Computed values

Calculations on the (103) surface of Zr$_{2}$Nb$_{2}$Rh (I4/mmm) with r²SCAN yield an E$_{vac}$ − E$_{F}$ of 3.70 eV.